{"compound": "monoclinic ZrO2", "space_group": "P21/c", "system": "C on O's site next to Mg on Zr's site, charge 0, spin 1, on the O site with 3 Zr at a mean 2.09 Å, about C1 symmetry, nucleus: O with 4 Zr at 2.11 to 2.32 Å, 2.61 Å from the atom with the most spin", "method": "DD-PBE0 on HSE06 geometries", "isotropic part of the ¹⁷O hyperfine tensor [MHz]": -13.2, "¹⁷O anisotropic HFCC A_aniso (A∥ = A_iso + 2A_aniso) [MHz]": -3.08, "e²qQ/h for ¹⁷O [MHz]": -0.92, "spin density integrated over the atom's Voronoi cell [electrons]": 0.045}
{"compound": "corundum (Al2O3)", "system": "Ir at the Al position (IrAl), charge +2, spin 1, about C1 symmetry, nucleus: O with 3 Al at 1.91 to 2.12 Å and 1 Ir at 1.96 Å, 1.96 Å from the atom with the most spin", "method": "DD-PBE0 on HSE06 geometries", "isotropic part of the ¹⁷O hyperfine tensor [MHz]": -4.33, "¹⁷O anisotropic HFCC A_aniso (A∥ = A_iso + 2A_aniso) [MHz]": -6.16, "e²qQ/h for ¹⁷O [MHz]": -4.88, "spin density integrated over the atom's Voronoi cell [electrons]": 0.060}
{"compound": "monoclinic HfO2", "space_group": "P2_1/c", "system": "Mg-Li pair (Mg_Hf–Li_i), charge 0, spin 1/2, about C1 symmetry, nucleus: O with 1 Li at 1.97 Å and 3 Hf at 2.08 to 2.25 Å, 2.63 Å from the atom with the most spin", "method": "HSE06", "remark": "this charge is never the stable one", "isotropic part of the ¹⁷O hyperfine tensor [MHz]": -12.5, "¹⁷O anisotropic HFCC A_aniso (A∥ = A_iso + 2A_aniso) [MHz]": -9.80, "spin density integrated over the atom's Voronoi cell [electrons]": 0.056, "atomic s spin population ρs (PAW sphere) [electrons]": 0.002, "local p-channel spin population (PAW-sphere projection) [electrons]": 0.050}
{"compound": "ordered Hf0.5Zr0.5O2", "space_group": "Pc", "system": "N-N pair (NO–NO), polar orthorhombic phase, Hf and Zr in alternate (001) planes, charge +3, spin 1/2, on the O site with 2 Hf and 1 Zr at a mean 2.11 Å and the O site with 2 Hf and 2 Zr at a mean 2.19 Å, about C1 symmetry, nucleus: O with 2 Hf at 2.04 to 2.15 Å and 1 Zr at 2.18 Å, 2.61 Å from the atom with the most spin", "method": "PBEsol on HSE06 geometries", "isotropic part of the ¹⁷O hyperfine tensor [MHz]": -9.30, "¹⁷O anisotropic HFCC A_aniso (A∥ = A_iso + 2A_aniso) [MHz]": -4.47, "e²qQ/h for ¹⁷O [MHz]": 0.69, "spin density integrated over the atom's Voronoi cell [electrons]": 0.029}